Simulation summary

## C1 O6 Sn2 [C222, No. 21]
r²SCAN results
computed smallest direct gap: 2.334 eV

## As2 K2 S6 Sn1 [P-3, No. 147], fixed Tl<sub>2</sub>As<sub>2</sub>SnS<sub>6</sub> cell
HSE06 results
computed smallest direct gap: 2.144 eV